[LDA] InAlS₃ (space group R3m), (0001) biaxial strain, ε = +1.5%: average volume per atom = 21.3 Å³ per atom